1. cubic La₁₂Ni₆Au (Im-3): r2SCAN formation energy -0.29 eV/atom
2. rhombohedral Ba₃NiO₄ (R-3): r2SCAN+U formation energy -2.40 eV/atom